DFT results

compound	system	method	remark	ΔE(upright or heaped − flat-lying) [eV]
Pd_5 on clean distorted-cubic TaN(100)	unreacted on the surface	PBEsol	the same calculation in r2SCAN+rVV10 missed its lab check; rests on an intact structure that is metastable against reacting with the surface; a soft, vacancy-free slab, unlike the real crystal	0.15
cluster of 3 ruthenium atoms on hydroxylated monoclinic HfO2(-111) with 2.3 terminal OH per nm² and 2.3 bridging OH per nm²	unreacted on the surface	PBEsol	the same calculation in r2SCAN+rVV10 missed its lab check; rests on an intact structure that is metastable against reacting with the surface	0.15
a 4-atom Bi cluster on bare wurtzite ZnO(10-10)	unreacted with the surface	PBEsol	the same calculation in r2SCAN+rVV10 missed its lab check	-0.07
In_6 cluster on the bare TiSi2(001) surface of the C54 phase	unreacted on the surface	PBEsol	the same calculation in r2SCAN+rVV10 missed its lab check; the thin slab distorts; the surface is metastable, as it has a lower form	-0.04
6-atom indium cluster supported on monolayer SnS2 in the 1T phase	unreacted on the surface	r2SCAN+rVV10	this method missed its lab check; a larger cell may hold a lower, longer shape; rests on an intact structure that is metastable against reacting with the surface	0.51
a 4-atom Mo cluster on bare IrO2(110)	unreacted with the surface	r2SCAN+rVV10	this method missed its lab check; may include a change of the surface itself; rests on an intact structure that is metastable against reacting with the surface; the thin slab distorts	0.70
4-atom Mg cluster on TiN(111) capped by 1 ML O occupying the N sites of the following layer	unreacted on the surface	RPBE	the same calculation in r2SCAN+rVV10 missed its lab check; an idealized termination	0.73
Ta6 cluster adsorbed on monolayer MoSe2	unreacted on the surface	PBEsol	the same calculation in r2SCAN+rVV10 missed its lab check; rests on an intact structure that is metastable against reacting with the surface; the flat form isn't level	-3.97
6-atom manganese cluster on the (111) surface of silver	unreacted on the surface	RPBE	the same calculation in r2SCAN+rVV10 missed its lab check	-0.02
In_3 supported on non-terminated Si(100) with a p(2×2) buckled-dimer structure	unreacted on the surface	rev-vdW-DF2	the same calculation in r2SCAN+rVV10 missed its lab check	1.50
a 6-atom Mn cluster on bare β-Mo2N(001)	unreacted with the surface	PBEsol	the same calculation in r2SCAN+rVV10 missed its lab check; rests on an intact structure that is metastable against reacting with the surface	0.49
Fe cluster with 6 atoms on a free-standing MoS2 single layer containing V_S at one in 16 top S sites	unreacted on the surface	rev-vdW-DF2	the same calculation in r2SCAN+rVV10 missed its lab check; the flat form isn't level	-1.50
In_6 adsorbed on pristine β-Si3N4(0001)	unreacted on the surface	rev-vdW-DF2	the same calculation in r2SCAN+rVV10 missed its lab check; the surface is metastable, as it has a lower form	1.20
a 5-atom Ti cluster on monolayer MoTe2	unreacted with the surface	rev-vdW-DF2	the same calculation in r2SCAN+rVV10 missed its lab check; the flat form isn't level	-1.22
a 5-atom Fe cluster on bare rutile TiO2(110)	unreacted with the surface	rev-vdW-DF2	the same calculation in r2SCAN+rVV10 missed its lab check; depends on the slab's thickness	-0.46
a 3-atom Al cluster on bare TiC(100)	unreacted with the surface	r2SCAN+rVV10	this method missed its lab check	0.92